Calculated properties

r2SCAN+rVV10 run on unsupported (-101) nanosheet comprising 8 cationic layers of m-ZrO2 (P21/c), each surface carrying 5 added H2O per 35 Å² (remark: this method missed its lab check) finished: specific surface energy (mean of both faces, relative to the crystal and free H2O at 0 K) = -0.91 J m⁻², reaction energy per H2O taken up by the bare film (negative if exothermic) = -1.130 eV
r2SCAN on r2SCAN+rVV10 geometries run on free-standing HfO2 slab (parent phase: tetragonal P42/nmc, orientation: (112), cation layers: 8), hkl in the 3.6 × 3.6 × 5.2 Å cell setting, NH-for-O substitution at 1 per 36 Å² on each face (remark: not checked against measurements; it may have no barrier to the lower form; only metastable) finished: specific surface energy (mean of both faces, relative to the crystal and free NH3 and H2O at 0 K) = 2.21 J m⁻², ΔE vs. bulk m-phase (P21/c) and free NH3 and H2O at 0 K = 773.3 meV per cation, E_sub per O replaced by NH (referenced to the clean slab, NH3 consumed, H2O formed, negative if favored) = 0.843 eV
LDA on r2SCAN+rVV10 geometries run on unsupported (010) nanosheet comprising 6 cationic layers of m-Hf0.5Zr0.5O2 (P21/c), hafnium and zirconium occupying alternate planes, 1 H2O added to each face of the 27 Å² cell (remark: the same calculation in r2SCAN+rVV10 missed its lab check) finished: specific surface energy (mean of both faces, relative to the crystal and free H2O at 0 K) = 0.57 J m⁻², reaction energy per H2O taken up by the bare film (negative if exothermic) = -1.780 eV